Simulation summary

Formula, Case, Theory, Remark, Result
a free-standing (001) film of 6 cation layers cut from tetragonal (P42/nmc) HfO2, "indexed on a 3.6 × 3.6 × 5.2 Å cell, at -3% biaxial strain, bare", HSE06 on r²SCAN+rVV10 geometries, not checked against measurements, "surface energy per unit area (mean of both faces, relative to the equally strained crystal) 1.23 J/m²; energy above the unstrained bulk P21/c phase 582.7 meV per cation; energy of the bulk counterpart under the same strain above the strain-free bulk P21/c phase 277.6 meV per cation; absolute electrostatic potential energy difference between the vacuum regions on either side of the slab 0.00 eV"
"t-ZrO2 (101) slab in vacuum (P42/nmc, 5 cation layers)", "indexed on a 3.6 × 3.6 × 5.2 Å cell, at +1.5% biaxial strain, bare", r²SCAN on r²SCAN+rVV10 geometries, not checked against measurements; it may have no barrier to the lower form; only metastable, "surface energy per unit area (mean of both faces, relative to the equally strained crystal) 1.31 J/m²; energy above the unstrained bulk P21/c phase 468.9 meV per cation; absolute electrostatic potential energy difference between the vacuum regions on either side of the slab 0.01 eV"